DFT results

At the r2SCAN meta-GGA level, tetragonal CaNiN (102) (space group P4₂/mmc) (no spin) shows a γ_surf of 1.54 J/m2. At the r2SCAN meta-GGA level, orthorhombic Cu₂SbTeSe₂ (010) (space group Imm2) shows a γ_surf of 0.15 J/m2. According to r2SCAN meta-GGA, monoclinic LiCr₂Te₄ (100) (space group C2/m) has a γ_surf of 0.22 J/m2. At the r2SCAN+rVV10 level, the (0001) surface of Sb4Te5 (space group P-3m1) shows a γ_surf of 0.20 J/m2. At the r2SCAN+rVV10 level, monoclinic SbTe₅ (102) (space group P2/m) shows a γ_surf of 0.40 J/m2. According to r2SCAN+rVV10, triclinic NaLiMo₂O₂Br₂F₈ (100) (space group P1̄) has a γ_surf of 0.22 J/m2. According to r2SCAN+rVV10, the (11-1) surface of K5Re(CN)6 (space group C2/m) has a γ_surf of 0.43 J/m2. According to r2SCAN meta-GGA, hexagonal Ti₂GaB₂ (0001) (space group P6̄m2) has a γ_surf of 2.25 J/m2.